According to DFT-HSE06, Ni substituting for Nb (7-fold site) in Nb5Se4 (space group I4/m) (1 in 15) has an energy of substitution of 0.9 eV. According to MACE-MPA-0 (machine-learned potential), Se substituting for N (site 5 of 5) in In4AlN5 (space group R3m) (1 in 15) has an energy of substitution of 0.3 eV.